First-principles data

According to LAK + Landauer transport, the hcp Ru(0001) / Sc-terminated C15 Al2Sc(111) junction (lowest layer listed first, 4 and 1 surface cells matched, strain within 0.6%, close-packed rows parallel) (remark: the same calculation in r2SCAN missed its lab check on sharp joins of pure metals; an idealized interface) has a specific resistance of 2.50 fΩ m², a mean electron reflection probability (incident from the lower Ru) of 84.1 %, a mean electron reflection probability (incident from the upper Al2Sc) of 50.9 % and a Landauer conductance per area of 0.2701 ×10¹⁵ S/m².
At the PBEsol with spin–orbit coupling + Landauer transport level, the (110)_bcc//(111)_fcc Ta/Rh interphase boundary (bottom layer named first, 9:11 surface-cell coincidence, residual strain ≤ 0.3%, close-packed rows at 5° to those of the preceding crystal) (remark: the same calculation in r2SCAN missed its lab check; an idealized interface) shows a specific resistance of 0.805 fΩ m², a mean electron reflection probability (incident from the lower Ta) of 56.8 %, a mean electron reflection probability (incident from the upper Rh) of 64.8 % and a Landauer conductance per area of 0.7546 ×10¹⁵ S/m².
According to PBEsol + Landauer transport, the Σ89 (850)[001] symmetric tilt grain boundary in fcc Rh (remark: the same calculation in r2SCAN missed its lab check) has a specific resistance of 0.322 fΩ m², a mean electron reflection probability of 42.9 % and a Landauer conductance per area of 1.331 ×10¹⁵ S/m².
According to r²SCAN + Landauer transport, the fcc Cu(111) / Ca-terminated CrB-type CaSi(010) junction (listed from the bottom up, matched at 6:2 surface cells, strained by up to 1.9%, close-packed rows parallel) (remark: this method missed its lab check on sharp joins of pure metals; an idealized interface; sensitive to the cell, as the crystal has few channels; a lower structure may exist) has a specific resistance of 7.22 fΩ m², a mean electron reflection probability (incident from the lower Cu) of 91.4 %, a mean electron reflection probability (incident from the upper CaSi) of 46.5 % and a Landauer conductance per area of 0.09556 ×10¹⁵ S/m².
According to LAK + Landauer transport, the Σ33 (714)[11-2] symmetric tilt grain boundary in CsCl-type RhAl (remark: the same calculation in r2SCAN missed its lab check on pure metals' clean boundaries) has a specific resistance of 4.10 fΩ m², a mean electron reflection probability of 63.0 % and a Landauer conductance per area of 0.1537 ×10¹⁵ S/m².
According to r²SCAN + Landauer transport, the MoP (11-20) twin boundary (WC type) (remark: this method missed its lab check on pure metals' clean boundaries) has a specific resistance of 6.47 fΩ m², a mean electron reflection probability of 79.6 % and a Landauer conductance per area of 0.1229 ×10¹⁵ S/m².
According to PBEsol + Landauer transport, the a fault with a vector of about [0.44 -0.38 0.5], which began as the Ni-rich antiphase boundary on (2 1 0) with displacement vector 1/2[1 -1 1] in CsCl-type NiAl (remark: the same calculation in r2SCAN missed its lab check on pure metals' clean boundaries; it slid to another displacement vector as it relaxed) has a specific resistance of 0.339 fΩ m², a mean electron reflection probability of 25.7 % and a Landauer conductance per area of 0.7581 ×10¹⁵ S/m².
According to r²SCAN + Landauer transport, the bcc tungsten (55-4)/(-1-18) grain boundary (Σ3, asymmetric tilt about [1-10]) (remark: this method missed its lab check; may not be converged) has a specific resistance of 1.27 fΩ m², a mean electron reflection probability (incident from the (55-4) grain) of 51.2 %, a mean electron reflection probability (incident from the (-1-18) grain) of 53.3 % and a Landauer conductance per area of 0.4106 ×10¹⁵ S/m².
At the r²SCAN + Landauer transport level, the CsCl-type RhAl(110) / about 10 Å of melt-quenched TaN / CsCl-type RhAl(110) junction (most stable of 3 small samples, stacking sequence given bottom to top, close-packed rows aligned) (remark: this method missed its lab check on sharp joins of pure metals; a learned potential made the glass) shows a specific resistance of 10.5 fΩ m², a mean electron reflection probability of 81.4 % and a Landauer conductance per area of 0.07729 ×10¹⁵ S/m².
At the r²SCAN + Landauer transport level, the hcp Ru(0001) / Hf-terminated CuAl2-type Hf2Si(110) junction (bottom layer named first, 4:1 surface-cell coincidence, residual strain ≤ 2.3%, close-packed rows at 27° to those of the preceding crystal) (remark: this method missed its lab check on sharp joins of pure metals; an idealized interface; it has moments that may be an artifact) shows a specific resistance of 5.36 fΩ m², a mean electron reflection probability (incident from the lower Ru) of 92.1 %, a mean electron reflection probability (incident from the upper Hf2Si) of 52.3 % and a Landauer conductance per area of 0.1348 ×10¹⁵ S/m².
At the r²SCAN + Landauer transport level, the Σ3 (112)[1-10] symmetric tilt grain boundary in fluorite CoSi2 (remark: this method missed its lab check on pure metals' clean boundaries) shows a specific resistance of 1.73 fΩ m², a mean electron reflection probability of 58.4 % and a Landauer conductance per area of 0.3371 ×10¹⁵ S/m².
At the LAK + Landauer transport level, the fcc Cu(001) / 4 atomic planes of rock-salt TiN(001) / fcc Cu(001) junction (listed from the bottom up, matched at 13:10:13 surface cells, strained by up to 2.4%, each crystal's close-packed rows turned from the last one's by 15° then 15°) (remark: the same calculation in r2SCAN missed its lab check on sharp joins of pure metals; an idealized interface) shows a specific resistance of 2.21 fΩ m², a mean electron reflection probability of 70.9 % and a Landauer conductance per area of 0.3208 ×10¹⁵ S/m².
At the r²SCAN + Landauer transport level, the Σ79 (11 1 6)[11-2] symmetric tilt grain boundary in bcc Mo (remark: this method missed its lab check) shows a specific resistance of 0.848 fΩ m², a mean electron reflection probability of 50.5 % and a Landauer conductance per area of 0.5956 ×10¹⁵ S/m².
According to PBEsol + Landauer transport, the (11-29)[1-100] symmetric tilt grain boundary in hcp Ru (remark: the same calculation in r2SCAN missed its lab check) has a specific resistance of 0.694 fΩ m², a mean electron reflection probability of 54.7 % and a Landauer conductance per area of 0.7882 ×10¹⁵ S/m².
According to PBEsol with spin–orbit coupling + Landauer transport, the asymmetric 33.6° grain boundary (-2 -13 5)/(-3 -3 2) (Σ33) in bcc Ta (remark: the same calculation in r2SCAN missed its lab check; a lower structure may exist; a form of nearly equal energy has another resistance) has a specific resistance of 1.32 fΩ m², a mean electron reflection probability (incident from the (-2 -13 5) grain) of 70.3 %, a mean electron reflection probability (incident from the (-3 -3 2) grain) of 69.8 % and a Landauer conductance per area of 0.5298 ×10¹⁵ S/m².
At the LAK + Landauer transport level, the hcp Ru(0001) / C40 VSi2(0001) junction (lowest layer listed first, 3 and 1 surface cells matched, strain within 1.7%, close-packed rows parallel) (remark: the same calculation in r2SCAN missed its lab check on sharp joins of pure metals; an idealized interface) shows a specific resistance of 2.96 fΩ m², a mean electron reflection probability (incident from the lower Ru) of 87.6 %, a mean electron reflection probability (incident from the upper VSi2) of 39.8 % and a Landauer conductance per area of 0.2154 ×10¹⁵ S/m².
At the LAK + Landauer transport level, fcc Al(111) / ≈10 Å melt-quenched a-TaN / fcc Al(111) (lowest-energy pick from 3 small samples, bottom up, close-packed rows parallel, leads twinned with respect to each other) (remark: the same calculation in r2SCAN missed its lab check on sharp joins of pure metals; a learned potential made the glass; the film is partly ordered) shows a specific resistance of 4.18 fΩ m², a mean electron reflection probability of 85.2 % and a Landauer conductance per area of 0.2037 ×10¹⁵ S/m².
According to LAK + Landauer transport, the Σ59 (553)[1-10] symmetric tilt grain boundary in rock-salt TaC (remark: the same calculation in r2SCAN missed its lab check on pure metals' clean boundaries) has a specific resistance of 1.26 fΩ m², a mean electron reflection probability of 58.9 % and a Landauer conductance per area of 0.4658 ×10¹⁵ S/m².
According to PBEsol + Landauer transport, the bcc W(110) / 7 atomic planes of Ta-terminated rock-salt TaN(111) / bcc W(110) junction (listed from the bottom up, matched at 6:5:6 surface cells, strained by up to 1.3%, each crystal's close-packed rows turned from the last one's by 19° then 19°) (remark: the same calculation in r2SCAN missed its lab check on sharp joins of pure metals; an idealized interface) has a specific resistance of 2.70 fΩ m², a mean electron reflection probability of 71.0 % and a Landauer conductance per area of 0.2631 ×10¹⁵ S/m².
At the LAK + Landauer transport level, the bcc W(110) / about 10 Å of melt-quenched W2B / bcc W(110) junction (the lowest in energy of 3 small samples, listed from the bottom up, close-packed rows parallel) (remark: the same calculation in r2SCAN missed its lab check on sharp joins of pure metals; a learned potential made the glass; the film has reacted with the leads) shows a specific resistance of 3.32 fΩ m², a mean electron reflection probability of 69.9 % and a Landauer conductance per area of 0.2108 ×10¹⁵ S/m².
According to r²SCAN + Landauer transport, the Σ17 (223)[1-10] symmetric tilt grain boundary in rock-salt TiC (remark: this method missed its lab check on pure metals' clean boundaries; a lower structure may exist; may not be converged) has a specific resistance of 11.7 fΩ m², a mean electron reflection probability of 79.5 % and a Landauer conductance per area of 0.06795 ×10¹⁵ S/m².
According to PBEsol + Landauer transport, the Ta-terminated rock-salt TaN(111) / C11b MoSi2(110) junction (listed from the bottom up, matched at 7:3 surface cells, strained by up to 2.6%, each crystal's close-packed rows turned from the last one's by 19°) (remark: the same calculation in r2SCAN missed its lab check on sharp joins of pure metals; an idealized interface; may not be converged; sensitive to the cell, as the crystal has few channels) has a specific resistance of 8.55 fΩ m², a mean electron reflection probability (incident from the lower TaN) of 95.3 %, a mean electron reflection probability (incident from the upper MoSi2) of 37.8 % and a Landauer conductance per area of 0.07784 ×10¹⁵ S/m².
According to r²SCAN + Landauer transport, the Ti-terminated rock-salt TiN(111) / hcp Ru(0001) junction (bottom layer named first, 7:9 surface-cell coincidence, residual strain ≤ 1.2%, close-packed rows at 19° to those of the preceding crystal) (remark: this method missed its lab check on sharp joins of pure metals; an idealized interface) has a specific resistance of 0.965 fΩ m², a mean electron reflection probability (incident from the lower TiN) of 54.0 %, a mean electron reflection probability (incident from the upper Ru) of 64.4 % and a Landauer conductance per area of 0.6134 ×10¹⁵ S/m².
According to r²SCAN + Landauer transport, the (301)[010] symmetric tilt grain boundary in C11b MoSi2 (remark: this method missed its lab check on pure metals' clean boundaries; sensitive to the cell, as the crystal has few channels) has a specific resistance of 12.9 fΩ m², a mean electron reflection probability of 59.5 % and a Landauer conductance per area of 0.04612 ×10¹⁵ S/m².